## magnesium cadmium selenide (Mg₅CdSe₆) (space group C2/m)
MACE-MPA-0 (machine-learned potential) results
E_f: -1.1 eV atom⁻¹

## MgCu5 (space group C2/m)
WC results
remark: doubtful: it includes the strain energy of another functional's geometry
E_f: 0.0 eV atom⁻¹

## intermetallic Ti₃Bi (space group I4/mcm)
HSE06 hybrid DFT results
remark: doubtful: it includes the strain energy of another functional's geometry
E_f: -0.1 eV atom⁻¹

## intermetallic Mg₂InBi (space group Pmmn)
HSE06 hybrid DFT results
remark: doubtful: it includes the strain energy of another functional's geometry
E_f: -0.1 eV atom⁻¹

## Rh8Cu (space group I4/mmm)
HSE06 hybrid DFT results
remark: doubtful: it includes the strain energy of another functional's geometry
E_f: 0.1 eV atom⁻¹

## intermetallic CoCuAl₂ (space group Cmme)
MS-B86bl results
E_f: -0.4 eV atom⁻¹

## RhTeBr (space group P2₁/m), freestanding sheet, 1-layer
r2SCAN+D3(BJ) results
E_f: -0.5 eV atom⁻¹

## TaMoRuRh5 (space group Amm2)
DFT-LDA results
remark: doubtful: it includes the strain energy of another functional's geometry
E_f: -0.4 eV atom⁻¹

## intermetallic CoAg₂Cu (space group R3m)
r2SCAN meta-GGA results
E_f: 0.2 eV atom⁻¹

## BiSbSTeSe (space group Cm)
SCAN results
remark: doubtful: it includes the strain energy of another functional's geometry
E_f: -0.2 eV atom⁻¹

## Hf₃Zr₃C₂P₂ (space group Cm)
PET-OMAD-S (machine-learned potential) results
E_f: -1.1 eV atom⁻¹

## MgAl₂Se₂S₂ (space group C2)
DFT (PBEsol) results
E_f: -1.1 eV atom⁻¹